Task: estimate the DFT (PBEsol) result for the (11-20) surface of VCoSi [R-3m] (7.5 Å film).
Answer: net magnetic moment μ 0.33 μB per atom

Task: estimate the HISS result for the (110) surface of Mn4Fe2PtNi3 [P4mm] (6.0 Å film).
Answer: net magnetic moment μ 2.45 μB per atom